Computed values

1. Pb5S4Se [R-3m], (11-20) surface, 6.3 Å film: DFT (PBEsol) work function φ 4.3 eV
2. orthorhombic Nb$_2$WMo(010) [Cmmm], 9.1 Å film: DFT (r2SCAN) work function φ 4.6 eV
3. tetragonal Fe$_2$CoAl(110) [P4/mmm], 5.8 Å film: BLYP work function φ 4.0 eV
4. tetragonal RuO$_2$(001) [P4$_2$/mnm], 7.7 Å film: DFT (PBE) work function φ 4.2 eV [expt.: RuO2 (P42/mnm): work function 5 eV (approximate, electrode)]
5. VSnSe4 [C2/m], sheet, 2 layers: PBE+D3(BJ) work function φ 5.4 eV
6. MoRu [Pm-3m], (110) surface, 11.0 Å film: DFT (PBEsol) work function φ 4.9 eV
7. TaN, (10-10) surface slab, about 8 Å thick: DFT (PBE) work function φ 3.9 eV
8. PdTaNbSe6 [Cm], sheet, 1 layer: rVV10 work function φ 5.3 eV
9. MoPt2, (001) film, about 12 Å thick: DFT (PBEsol) work function φ 5.6 eV
10. TaWO$_4$, (100) surface slab, about 10 Å thick ({110} on the underlying tetragonal axes), with Se for the outermost O: DFT (PBE) work function φ 4.3 eV
11. 1T-TiSe2 [P-3m1], sheet, 2 layers: DFT-LDA work function φ 5.6 eV
12. VFe, (110) surface slab, about 10 Å thick, with Co for the outermost V: DFT (PBE) (remark: doubtful) work function φ 4.7 eV
13. RuNiAl6 [P-6m2], (11-20) surface, 10.4 Å film: DFT (r2SCAN) work function φ 4.6 eV
14. MnCo [P-6m2], (11-20) surface, 4.9 Å film: DFT (PBEsol) (remark: doubtful) work function φ 4.6 eV
15. B2 RuSi(110), 16.6 Å film: DFT-LDA work function φ 5.2 eV
16. rhombohedral HfTaC$_2$(11-20) [R-3m], 9.7 Å film: rev-vdW-DF2 work function φ 4.1 eV